Calculations on Ba4Se (space group #221) with r2SCAN+rVV10 yield a nearest neighbours (Ba–Se) of 3.26 Å and a nearest neighbours (Ba–Ba) of 4.61 Å.
Calculations on ordered Na0.5Li0.5HgCl3 (space group #148) with r2SCAN + spin-orbit coupling yield a valence spin splitting of 0.00 meV, a valence spin splitting coefficient α of 0.00 eV Å, a conduction spin splitting of 0.00 meV and a conduction spin splitting coefficient α of 0.00 eV Å.
With r2SCAN+rVV10, we obtain for C10H11NO3S (space group #2) a mean Bader charge (C) of 0.15 e, a mean Bader charge (H) of 0.06 e, a mean Bader charge (O) of -1.29 e, a mean Bader charge (N) of -1.44 e and a mean Bader charge (S) of 3.14 e.
With r2SCAN + spin-orbit coupling, we obtain for BaY4Si3O13 (space group #173) a valence spin splitting of 0.00 meV and a conduction spin splitting of 0.00 meV.
Calculations on KZnInCl4 (space group #11) with r2SCAN+rVV10 yield a formation energy of -1.57 eV/atom.
With r2SCAN, we obtain for potassium periodate (space group #88) an electron density of states mass of 0.74 m_e, an effective density of conduction states at 300 K of 1.6e+19 per cm³, a distance to the next conduction band of 1.25 eV, a hole mass of 14 m_e, a hole density of states mass of 24 m_e and an effective density of valence states at 300 K of 2.9e+21 per cm³.
Calculations on BaAu2GeSe2S2 (space group #5) with HSE06 yield a calculated band gap of 1.41 eV.
With HSE06, we obtain for SrHgTc2O8 (space group #164) a calculated band gap of 2.37 eV.
Calculations on WSI (space group #216) with r2SCAN shifted to the HSE06 gap yield a refractive index at long wavelengths of 2.96, an electronic permittivity of 8.74, a refractive index at 589 nm of 3.35, an onset of direct absorption at 1 per μm of 2.25 eV, a calculated onset above band gap of 0.34 eV and an onset of direct absorption at 10 per μm of 2.54 eV.
With r2SCAN, we obtain for LiScNiSi (space group #216) a mean Bader basin volume (Li) of 3.0 Å³, a mean Bader basin volume (Sc) of 10.7 Å³, a mean Bader basin volume (Ni) of 16.9 Å³ and a mean Bader basin volume (Si) of 21.7 Å³.
With r2SCAN+rVV10, we obtain for C6H18O8P2Zn (space group #15) a shear modulus of 8.4 GPa, a Young's modulus of 21.5 GPa, a Poisson ratio of 0.29, a density of 1.81 g/cm³, a hydrostatic bulk modulus of 11.3 GPa and a universal anisotropy index of 10.
Calculations on Ba2Co2P2N (space group C2/m) with r2SCAN yield a quadrupole coupling size (Co) of 50.7 MHz, a highest NQR line (Co) of 10.6 MHz, a field gradient Vzz (P) of 1.89 ×10²¹ V/m², a field gradient's asymmetry (P) of 0.88, a field gradient Vzz (N) of 1.19 ×10²¹ V/m² and a field gradient's asymmetry (N) of 0.94.
With r2SCAN+rVV10, we obtain for CsRbZrCl6 (space group #163) a hole mass (in the ab plane) of 11 m_e and a hole mass (along c) of 3.0 m_e.
Calculations on Mg5WRh6 (space group #71) with r2SCAN yield a permittivity at 633 nm (ε1) of 3.0 and a permittivity at 633 nm (ε2) of 24.
With r2SCAN, we obtain for YMgGaSn (space group #47) a mean Bader basin volume (Y) of 17.1 Å³, a mean Bader basin volume (Mg) of 8.0 Å³, a mean Bader basin volume (Ga) of 28.6 Å³ and a mean Bader basin volume (Sn) of 36.0 Å³.
With r2SCAN, we obtain for InTa4S8 (space group #194) a mean Bader basin volume (In) of 32.3 Å³, a mean Bader basin volume (Ta) of 12.8 Å³ and a mean Bader basin volume (S) of 25.2 Å³.
With r2SCAN+rVV10, we obtain for Ba4CaLa3Te8 (space group #166) a colour CIELAB (L*) of 44, a colour CIELAB (a*) of 0.00, a colour CIELAB (b*) of -17 and a colour CIELAB (C*) of 17.
With r2SCAN, we obtain for Pa2N3H (space group #12) a field gradient Vzz (H) of -0.066 ×10²¹ V/m², a field gradient's asymmetry (H) of 0.50, a quadrupole coupling size (H) of 0.0046 MHz and a highest NQR line (H) of 0.004 MHz.
Calculations on K2RuTe3O12 (space group #166) with r2SCAN yield a formation energy of -1.31 eV/atom.
Calculations on La3Al4Ge4 (space group #12) with r2SCAN yield a density of 5.44 g/cm³.
Calculations on Hf4Ru12C3 (space group #123) with r2SCAN yield a volume of 13.8 Å³/atom.
With r2SCAN+rVV10 shifted to the HSE06 gap, we obtain for K2CaCl6 (space group #12) a calculated onset above band gap of 0.02 eV, an onset of direct absorption at 10 per μm of 4.09 eV, a direct absorption at 589 nm of 0.00 per μm and an efficiency of an ideal solar cell 0.5 μm thick by direct absorption of 0.0 %.
Calculations on C16H20CuMo6N6O22 (space group #2) with r2SCAN+rVV10 yield an elastic constant (C45) of -7.7 GPa, an elastic constant (C46) of 9.0 GPa and an elastic constant (C56) of -4.5 GPa.
Calculations on TlIrCl6 (space group #166) with r2SCAN+rVV10 yield a volume of 29.9 Å³/atom.
Calculations on RhIr6Pt (space group #123) with r2SCAN yield an interband ε2 (0.5 eV) of 132, an interband ε2 (0.75 eV) of 75, an interband ε2 (1 eV) of 49, an interband ε2 (1.25 eV) of 42, an interband ε2 (1.5 eV) of 38 and an interband ε2 (2 eV) of 33.
With r2SCAN, we obtain for Sc4Mg3Bi (space group #12) a mean Bader basin volume (Sc) of 18.7 Å³, a mean Bader basin volume (Mg) of 23.2 Å³ and a mean Bader basin volume (Bi) of 43.4 Å³.
With r2SCAN+rVV10, we obtain for C2H2Cl2Cu2N3 (space group #52) a formation energy of -0.23 eV/atom.
Calculations on Rb4KAg3F12 (space group #139) with r2SCAN yield a formation energy of -2.20 eV/atom.
Calculations on CsTi3Si2O(PO4)6 (space group C2/c) with r2SCAN+U yield a mean Bader charge (Cs) of 0.93 e, a mean Bader charge (Ti) of 2.42 e, a mean Bader charge (Si) of 3.37 e, a mean Bader charge (P) of 3.91 e and a mean Bader charge (O) of -1.54 e.
Calculations on Ti5TaIr2 (space group #115) with r2SCAN yield an elastic constant (C11) of 301 GPa, an elastic constant (C12) of 127 GPa, an elastic constant (C13) of 139 GPa, an elastic constant (C33) of 305 GPa, an elastic constant (C44) of 44.1 GPa and an elastic constant (C66) of 36.2 GPa.
Calculations on NiPt2O6 (space group P-31m) with HSE06 yield a sizes of the largest moments within atomic spheres (Ni) of 1.76 μB, a sizes of the largest moments within atomic spheres (O) of 0.28 μB and a sizes of the largest moments within atomic spheres (Pt) of 0.21 μB.
Calculations on Bi(TeO3)F (space group #11) with r2SCAN shifted to the HSE06 gap yield a refractive index at long wavelengths of 1.92, an electronic permittivity of 3.69, a refractive index at 589 nm of 1.97, a birefringence at long wavelengths of 0.169, a birefringence at 589 nm of 0.190 and a Abbe number of 26.